Task: estimate the GGA-PBEsol result for Pd diffusion within the Σ5 symmetric tilt grain boundary with (310) boundary plane and [001] tilt axis in fcc Cu (remark: the same calculation in r2SCAN missed its lab check).
Answer: migration barrier of the pair of substitutional Pd and a vacancy on Cu sites (along [001]) 1.00 eV, migration barrier of the pair of substitutional Pd and a vacancy on Cu sites (along [1-30]) 1.20 eV, migration barrier of the Pd interstitial or interstitialcy (along [001]) 1.17 eV and migration barrier of the Pd interstitial or interstitialcy (along [1-30]) 1.29 eV